{"formula": "cristobalite-type boron orthophosphate", "sg": "I4̄", "xc": "HSE06 with spin-orbit coupling where it matters, at 300 K", "m*_DOS,e (HSE06) [m0]": 0.56}
{"formula": "LaYO3", "sg": "Ibca", "xc": "HSE06 with spin-orbit coupling where it matters, at 300 K", "m*_DOS,e (HSE06) [m0]": 0.56}
{"formula": "MgSnO3", "sg": "R3c", "xc": "HSE06 with spin-orbit coupling where it matters, at 300 K", "m*_DOS,e (HSE06) [m0]": 0.32}
{"formula": "In₂AsP", "sg": "P4̄m2", "case": "carriers: electrons", "xc": "HSE06 with spin-orbit coupling where it matters, at 300 K", "m*_DOS,e (HSE06) [m0]": 0.05}
{"formula": "strontium thulium oxide SrTm₂O₄", "sg": "Pnma", "xc": "HSE06 with spin-orbit coupling where it matters, at 300 K", "remark": "without spin-orbit coupling", "m*_DOS,e (HSE06) [m0]": 0.74}
{"formula": "pyroxene-type BiGaO₃", "xc": "HSE06 with spin-orbit coupling where it matters, at 300 K", "m*_DOS,e (HSE06) [m0]": 0.39}
{"formula": "SrTeO3", "sg": "P21/c", "xc": "HSE06 with spin-orbit coupling where it matters, at 300 K", "m*_DOS,e (HSE06) [m0]": 2.21}
{"formula": "lead magnesium uranium oxide Pb₂MgUO₆", "sg": "P2₁/c", "xc": "HSE06 with spin-orbit coupling where it matters, at 300 K", "m*_DOS,e (HSE06) [m0]": 9.44}
{"formula": "Ba₃In₂O₅F₂", "sg": "I4/mmm", "xc": "HSE06 with spin-orbit coupling where it matters, at 300 K", "m*_DOS,e (HSE06) [m0]": 0.40}
{"formula": "huntite-type neodymium gallium borate", "xc": "HSE06 with spin-orbit coupling where it matters, at 300 K", "remark": "without spin-orbit coupling", "m*_DOS,e (HSE06) [m0]": 0.60}
{"formula": "Ba3In2O5Cl2", "sg": "I4/mmm", "xc": "HSE06 with spin-orbit coupling where it matters, at 300 K", "m*_DOS,e (HSE06) [m0]": 0.35}
{"formula": "silver cadmium oxide Ag₂CdO₄", "sg": "I4₁/amd", "xc": "HSE06 with spin-orbit coupling where it matters, at 300 K", "m*_DOS,e (HSE06) [m0]": 4.12}
{"formula": "HoSc(BO3)2", "sg": "R-3", "xc": "HSE06 with spin-orbit coupling where it matters, at 300 K", "remark": "without spin-orbit coupling", "m*_DOS,e (HSE06) [m0]": 3.35}
{"formula": "Zn₂AlPN₄", "sg": "I4̄", "xc": "HSE06 with spin-orbit coupling where it matters, at 300 K", "m*_DOS,e (HSE06) [m0]": 0.54}
{"formula": "calcium zinc oxide Ca₅ZnO₆", "sg": "C2/m", "xc": "HSE06 with spin-orbit coupling where it matters, at 300 K", "m*_DOS,e (HSE06) [m0]": 0.41}
{"formula": "magnesium beryllium sulfide MgBe₂S₃", "sg": "Cc", "case": "carriers: electrons", "xc": "HSE06 with spin-orbit coupling where it matters, at 300 K", "m*_DOS,e (HSE06) [m0]": 0.40}
{"formula": "yttrium aluminum oxide Y₃AlO₆", "sg": "Cmc2₁", "xc": "HSE06 with spin-orbit coupling where it matters, at 300 K", "m*_DOS,e (HSE06) [m0]": 0.56}
{"formula": "CdTi2O5", "sg": "Cmcm", "xc": "HSE06 with spin-orbit coupling where it matters, at 300 K", "m*_DOS,e (HSE06) [m0]": 2.76}
{"formula": "BeGeN2", "sg": "Pna21", "xc": "HSE06 with spin-orbit coupling where it matters, at 300 K", "m*_DOS,e (HSE06) [m0]": 0.37}
{"formula": "barium titanium niobium oxide Ba₈Ti₃Nb₄O₂₄", "sg": "P3m1", "xc": "HSE06 with spin-orbit coupling where it matters, at 300 K", "m*_DOS,e (HSE06) [m0]": 1.38}
{"formula": "magnesium tin oxide MgSn₂O₅", "sg": "Cmcm", "xc": "HSE06 with spin-orbit coupling where it matters, at 300 K", "m*_DOS,e (HSE06) [m0]": 0.30}
{"formula": "Ba3Y2O6", "sg": "I4/mmm", "xc": "HSE06 with spin-orbit coupling where it matters, at 300 K", "m*_DOS,e (HSE06) [m0]": 2.26}
{"formula": "barium gold oxide BaAuO₂", "sg": "C2/m", "xc": "HSE06 with spin-orbit coupling where it matters, at 300 K", "m*_DOS,e (HSE06) [m0]": 2.71}
{"formula": "indium tungsten oxide In₆WO₁₂", "sg": "R3̄", "xc": "HSE06 with spin-orbit coupling where it matters, at 300 K", "m*_DOS,e (HSE06) [m0]": 0.28}
{"formula": "lead titanium oxide PbTi₃O₇", "sg": "P2₁/m", "xc": "HSE06 with spin-orbit coupling where it matters, at 300 K", "m*_DOS,e (HSE06) [m0]": 4.81}
{"formula": "lutetium orthoaluminate (LuAlO₃)", "sg": "Pnma", "xc": "HSE06 with spin-orbit coupling where it matters, at 300 K", "m*_DOS,e (HSE06) [m0]": 0.42}
{"formula": "lanthanum zinc palladium oxide La₂ZnPdO₆", "sg": "P2₁/c", "xc": "HSE06 with spin-orbit coupling where it matters, at 300 K", "m*_DOS,e (HSE06) [m0]": 2.00}
{"formula": "gallium aluminum nitride GaAl₂N₃", "sg": "Cm", "xc": "HSE06 with spin-orbit coupling where it matters, at 300 K", "m*_DOS,e (HSE06) [m0]": 0.28}
{"formula": "Ba4In6O13", "sg": "Iba2", "xc": "HSE06 with spin-orbit coupling where it matters, at 300 K", "m*_DOS,e (HSE06) [m0]": 0.30}
{"formula": "copper magnesium tin telluride Cu₂MgSnTe₄", "sg": "I4̄2m", "case": "carriers: electrons", "xc": "HSE06 with spin-orbit coupling where it matters, at 300 K", "m*_DOS,e (HSE06) [m0]": 0.19}
{"formula": "titanium tin oxide Ti₃SnO₈", "sg": "Immm", "xc": "HSE06 with spin-orbit coupling where it matters, at 300 K", "m*_DOS,e (HSE06) [m0]": 1.28}
{"formula": "magnesium hafnium oxide MgHf₂O₅", "sg": "Cmcm", "xc": "HSE06 with spin-orbit coupling where it matters, at 300 K", "m*_DOS,e (HSE06) [m0]": 0.49}